Calculated properties

PBEsol + non-self-consistent spin-orbit coupling on rescaled r2SCAN geometries predicts that a freestanding 0.95-nm-diameter nanowire oriented along the [100] direction of rhodium aluminide (RhAl) (space group Pm3̄m) (16 atoms per repeat, as Al8Rh8, 300 K, current along the wire) (remark: not checked against measurements) has a ballistic conductance G with a rigid -0.2 eV shift of the Fermi level of 8.84 G₀, a ballistic conductance G with a rigid -0.1 eV shift of the Fermi level of 8.27 G₀, a ballistic conductance G with a rigid +0.1 eV shift of the Fermi level of 6.41 G₀ and a ballistic conductance G with a rigid +0.2 eV shift of the Fermi level of 5.26 G₀.
r2SCAN+rVV10 gives the etch step (*Si)3SiH + MeOH(g) → (*Si)3Si(OCH3) + H2(g) (MeOH replacing H) on Si(111) with a full layer of H, one on each top Si atom (1.15 nm² cell) (remark: this method missed its lab check on barriers) a barrier height measured from the adsorbed state of 1.46 eV, an energy of the transition state relative to the isolated reactants of 1.27 eV, a reverse activation energy from the adsorbed products of 2.01 eV and an overall activation barrier including product desorption (maximum energy increase from any state to a subsequent one) of 1.46 eV.